Computed values

We ran DFT-LDA on monoclinic SbNiTe3 [C2/m, no. 12] (4.5 GPa) and found that its volume is 24 A^3/atom.
When cubic ScRh3C [Pm-3m, no. 221] is calculated with HSE, the calculated E_gap is 0.0 eV.
We ran optB88-vdW on monoclinic ordered PtS0.5Se0.5Te [Pm, no. 6] and found that its mean density of states in a window of roughly ±0.2 eV centred on E_F is 0.289 states/eV per atom, its G_VRH is 31.50 GPa, its Hill Young's modulus E_H is 79.32 GPa, its Poisson's ratio (Hill) is 0.259, its longitudinal sound speed in the polycrystalline material is 3.284 km/s and its transverse elastic wave velocity in the polycrystal is 1.873 km/s.
We ran GGA-PBEsol on tetragonal SbCoS3 [P4mm, no. 99] (5 GPa) and found that its mean density of states in a window of roughly ±0.2 eV centred on E_F is 0.712 states/eV per atom.
We ran GGA-PBE on rhombohedral ordered Ge0.625Si0.375 [R3m, no. 160] (under uniaxial strain of +2.25% in the [0001] direction) and found that its m_e* is 0.17 m_e.
We ran WC on zinc-blende Si0.5Sn0.5 and found that its volume is 27 A^3/atom.
We ran GGA-PBEsol on Ni2GaAs [Pmc21] and found that its unit-cell edge length a is 3.520 Å, its b is 5.680 Å, its unit cell dimension c is 5.292 Å, its calculated density is 8.224 g/cm³, its mean nearest-neighbour (NN) spacing is 2.332 Å and its shortest Ga–neighbor distance in the first coordination shell is 2.365 Å.
We ran PBE+D4 on rhombohedral ordered Ga0.5Al0.5 [R-3m, no. 166] and found that its mean density of states in a window of roughly ±0.2 eV centred on E_F is 0.398 states/eV per atom and its mean Fermi speed is 14.27 10⁵ m/s.